According to r²SCAN, tetragonal SnNi$_{14}$Ta (P4/mmm) has a V$_{zz}$(Ta) of -9.49 ×10²¹ V/m², a η$_Q$(Ta) of 0.00, an absolute value of eQV_zz/h at the tantalum nucleus of 727 MHz, a highest nuclear quadrupole resonance frequency of tantalum of 156 MHz, a V$_{zz}$(Sn) of 1.04 ×10²¹ V/m² and a η$_Q$(Sn) of 0.00.

At the r²SCAN level, RhIr (C2/m) (remark: metallic, and in good metals electrons carry most of the heat) shows a B/G of 1.63, a speed of longitudinal sound waves of 5.85 km s⁻¹, a speed of sound (transverse waves) of 3.40 km s⁻¹, a Debye sound velocity v$_D$ of 3.77 km s⁻¹, a Debye temperature of 466 K and a minimum phonon thermal conductivity of 1.2 W m⁻¹ K⁻¹.

At the r2SCAN+rVV10 shifted to the HSE06 gap level, trigonal Nb$_3$SeBr$_4$Cl$_3$ (P3m1) shows an ordinary-ray index of refraction at a wavelength of 589 nm of 2.39 and an index of refraction along c at a wavelength of 589 nm of 2.58.

At the r²SCAN level, Sc6In2ON (Fm-3m) shows a V$_{zz}$(N) of 0.00 ×10²¹ V/m².

According to r2SCAN+U+rVV10, trigonal MnPb$_2$I$_6$ (P$\bar{3}$1m) has a convex hull distance ΔE$_{hull}$ of 13 meV atom⁻¹, a density ρ of 5.67 g/cm3 and an energy of formation including the spin-orbit interaction of -0.694 eV/atom.

At the r²SCAN level, orthorhombic AlAu$_5$ (Cmmm) shows a g(E$_F$) of 0.27 per eV per atom.

According to r2SCAN+rVV10, trigonal PuMgTlCl$_6$ (P$\bar{3}$1c) has an absolute local spin moment on Pu including SOC of 4.55 Bohr magnetons and a total spin moment (SOC included) of 4.86 μB per formula unit.

According to r²SCAN, orthorhombic Ti$_2$HfAs (Cmcm) has a calculated band-gap energy (incl. SOC) of 0.00 eV.

At the r²SCAN level, orthorhombic Sn$_6$PdSr (Amm2) shows a G of 16.3 GPa, a Young's modulus (Y) of 43.6 GPa, a Poisson's ratio of 0.34, a density ρ of 7.00 g/cm3, a bulk modulus of 44.0 GPa and an elastic anisotropy (universal index) of 1.1.

According to r²SCAN, orthorhombic Sn$_2$InS$_3$ (Immm) has a real part of the dielectric constant at a wavelength of 633 nm of 12 and an Im(ε) at 633 nm of 17.

At the r²SCAN level, tetragonal RhTaCa (P4/nmm) (remark: metallic, and in good metals electrons carry most of the heat) shows a B/G of 2.19, a speed of longitudinal sound waves of 4.02 km s⁻¹, a speed of sound (transverse waves) of 2.14 km s⁻¹, a Debye sound velocity v$_D$ of 2.39 km s⁻¹, a Debye temperature of 249 K and a minimum phonon thermal conductivity of 0.57 W m⁻¹ K⁻¹.

At the r²SCAN level, orthorhombic ZnSrOTe (Cmc2$_1$) shows a non-SOC r2SCAN band gap of 2.42 eV.